Computed values

Ca2Hf3S8 [#12] by DFT (r2SCAN) -> mean Bader charge (Ca) 1.56 e, mean Bader charge (Hf) 2.27 e, mean Bader charge (S) -1.24 e
Y2Ru3Pd [#166] by DFT (r2SCAN) -> states at the Fermi level 0.48 per eV per atom